Simulation summary

Formula  Space group  System  Method  Remark  Ionization potential (IP) [eV]  measured
m-HfO<sub>2</sub>  -  (001) surface, 5.2 Å thick  TPSS  -  7.13  -
LiAlS2  P3m1  (11-20) surface, 11.3 Å film  rev-vdW-DF2  -  6.20  -
ordered WS<sub>1.5</sub>Se<sub>0.5</sub>  Cm, #8  2D slab, 1 monolayer  HSE06@PBE  doubtful  5.92  -
Na<sub>3</sub>ClI<sub>2</sub>  P-3m1, #164  (11-20) surface, 6.6 Å thick  DFT-HSE06  -  6.26  -
GaAlSbAs  R3m, #160  (11-20) surface, 6.3 Å thick  DFT-r2SCAN  -  5.17  -
ZrSiO4  I-4m2  (100) surface, 5.6 Å film  HSE06@PBE  -  7.12  -
GaAlSb2  R3m  (11-20) surface, 6.6 Å film  DFT (LDA)  -  4.98  -
ordered Sc<sub>0.5</sub>Al<sub>0.5</sub>N  Cm, #8  (010) surface, 5.1 Å thick  DFT-PBEsol  -  4.26  -
monoclinic ZrO<sub>2</sub>  -  (001) surface, 5.2 Å thick  HSE06@PBE  -  8.32  -
ordered ZnSe<sub>0.5</sub>S<sub>0.5</sub>  Pmn2<sub>1</sub>, #31  (100) surface, 3.9 Å thick  PBE+U  -  6.28  -
β-SiC  -  (110) surface, slab thickness 7.7 Å, H-passivated  DFT-PBEsol  -  5.11  -
ordered Mg<sub>0.2</sub>Zn<sub>0.8</sub>S  R3m, #160  (11-20) surface, 3.9 Å thick  DFT-PBE  -  6.17  -
Bi<sub>3</sub>SbSeSTe<sub>4</sub>  -  neutral antisite Sb on the Bi sublattice (next to 1 Se and 5 Te) in a sheet, supercell size: 20 atoms  DFT-PBEsol  doubtful  5.17  -
Cs<sub>2</sub>O  Pnnm, #58  (001) surface, 8.4 Å thick  DFT-PBEsol  -  1.47  -
Pb<sub>3</sub>C<sub>2</sub>Ge  P3m1, #156  (11-20) surface, 4.0 Å thick  DFT-PBE  -  4.63  -
CdAl<sub>2</sub>HfO<sub>6</sub>  P-3m1, #164  (11-20) surface, 3.4 Å thick  DFT-PBE  -  6.49  -
ordered W<sub>0.5</sub>Mo<sub>0.5</sub>O<sub>3</sub>  Pmn2<sub>1</sub>, #31  2D slab, 2L  rev-vdW-DF2  -  8.37  -
MgCd<sub>2</sub>Zn<sub>3</sub>O<sub>6</sub>  -  slab cut parallel to the (10-10) plane, approximately 10 Å in thickness, {11-20}-oriented in the parent hexagonal frame, copper in place of the outermost cadmium  DFT-r2SCAN  -  6.18  -
Ga2GeSiO7  Cm  (010) surface, 12.4 Å film  HSE06@PBE  -  8.97  -
GeSb<sub>2</sub>Se<sub>2</sub>Te<sub>2</sub>  R3m, #160  2D slab, 2L  DFT-PBE  doubtful  4.33  -
Cs<sub>3</sub>Rb<sub>3</sub>Cl<sub>3</sub>IBr<sub>2</sub>  Cmm2, #35  (100) surface, 8.7 Å thick  DFT-PBE  -  4.65  -
Bi<sub>2</sub>Te<sub>3</sub>  R-3m, #166  2D slab, 3L  PBE+D3(BJ)  -  4.89  Bi2Te3 (R-3m): ionisation energy = 5.3 eV (photoemission threshold)
InAl<sub>2</sub>P<sub>3</sub>  P3m1, #156  (11-20) surface, 4.0 Å thick  DFT-PBE  -  5.86  -
ScSbTe<sub>3</sub>  P2/m, #10  2D slab, 3L  r2SCAN+D3(BJ)-ATM  -  5.37  -